1. (111) face of bare copper, ordered monolayer of the carboxylic acid C7H5F9O2 (R-COOH → RCOO* + ½ H2, R = 1H,1H,2H,2H-perfluorohexyl), packing density 2.6 molecules/nm², 1 per supercell: optB88-vdW on rev-vdW-DF2 geometries (remark: this kind of calculation missed its lab check; such changes were mostly too negative; noisy by about 0.05 eV) change in work function on coating -0.17 eV